First-principles data

- wurtzite GaN in P63mc, Os on Ga's site, charge 0, spin 1/2, about Cs symmetry, nucleus: Ga with 4 N at 1.94 to 1.97 Å, 3.32 Å from the atom with the most spin, mean of 2 alike: r2SCAN on HSE06 geometries (remark: the isotropic part lacks core polarization; in a test radical the isotropic part was over 25% off the all-electron value) isotropic hyperfine parameter a(⁶⁹Ga) 54.7 MHz, axial hyperfine coupling constant b of ⁶⁹Ga (with A∥ = a + 2b) 2.34 MHz